First-principles data

[GGA-PBE] Si2Bi2O (I4/mmm): lowest ω_opt(Γ) (< 0 if imaginary) = 56.40 1/cm
[GGA-PBE] Ni2SO (P4/mmm) (remark: doubtful): lowest ω_opt(Γ) (< 0 if imaginary) = -70.57 1/cm
[MACE-MPA-0 (machine-learned potential)] Zn2AsBr (P3m1): lowest ω_opt(Γ) (< 0 if imaginary) = -35.76 1/cm
[PET-OMat-S (machine-learned potential)] Ba3NiP2O (P4/mmm): lowest ω_opt(Γ) (< 0 if imaginary) = -113.1 1/cm
[LDA] AlTlPAs (Pmm2): lowest ω_opt(Γ) (< 0 if imaginary) = 59.63 1/cm
[r²SCAN] TiZrSe2Te2, 2D sheet, biaxial in-plane strain ε = +3%: lowest ω_opt(Γ) (< 0 if imaginary) = -63.95 1/cm
[PET-OMAD-S+D3(BJ) (machine-learned potential)] HgPbSeTe (P63mc): lowest ω_opt(Γ) (< 0 if imaginary) = 10.37 1/cm
[revPBE+D3(BJ)] Al2PSb (R-3m): lowest ω_opt(Γ) (< 0 if imaginary) = 124.7 1/cm
[SevenNet-l3i5 (machine-learned potential)] NiPt2Co (I-4m2): lowest ω_opt(Γ) (< 0 if imaginary) = 123.1 1/cm
[r²SCAN] Li2CsSb (Fm-3m) (remark: doubtful): lowest ω_opt(Γ) (< 0 if imaginary) = 63.70 1/cm
[PET-OMat-S (machine-learned potential)] Ga4AsSb2P (Pm): lowest ω_opt(Γ) (< 0 if imaginary) = 30.99 1/cm
[GGA-PBEsol] AlBN2 (R3m): lowest ω_opt(Γ) (< 0 if imaginary) = 300.7 1/cm, one-third of the trace of the high-frequency dielectric tensor = 4.884
[GGA-PBEsol] NiRuSi2 (Pmc21): lowest ω_opt(Γ) (< 0 if imaginary) = 137.0 1/cm
[revPBE] NbRu2Al (P4/mmm), +2.25% shear strain between [110] and [001]: lowest ω_opt(Γ) (< 0 if imaginary) = 149.1 1/cm
[PET-OMat-S (machine-learned potential)] GeBi2Te4, 2D sheet, biaxial in-plane strain ε = +1%: lowest ω_opt(Γ) (< 0 if imaginary) = -30.64 1/cm
[PET-OMAD-S (machine-learned potential)] SnGaIr2 (P-6m2): lowest ω_opt(Γ) (< 0 if imaginary) = 114.3 1/cm
[r²SCAN] SnTaS2 (P63/mmc): lowest ω_opt(Γ) (< 0 if imaginary) = 18.31 1/cm
[GGA-PBEsol] Al2CuNi (P4/mmm), +3% strain along [001], no Poisson relaxation: lowest ω_opt(Γ) (< 0 if imaginary) = 139.8 1/cm
[GGA-PBE] hexagonal zinc telluride (P63mc): lowest ω_opt(Γ) (< 0 if imaginary) = 43.03 1/cm
[MACE-MPA-0 (machine-learned potential)] VNb (Cmmm), -1.2% biaxial strain parallel to (010): lowest ω_opt(Γ) (< 0 if imaginary) = 172.4 1/cm
[revPBE+D3(BJ)] wurtzite aluminum arsenide (P63mc), +2% biaxial strain parallel to (0001): lowest ω_opt(Γ) (< 0 if imaginary) = 68.52 1/cm
[GGA-PBEsol] Hf2Ag (I4/mmm): lowest ω_opt(Γ) (< 0 if imaginary) = 109.2 1/cm
[PET-OMat-S (machine-learned potential)] RuNiSi4 (R-3m): lowest ω_opt(Γ) (< 0 if imaginary) = 85.88 1/cm
[GFN1-xTB (tight binding)] SiGe (P21/m), -2.4% biaxial strain parallel to (001): lowest ω_opt(Γ) (< 0 if imaginary) = 64.06 1/cm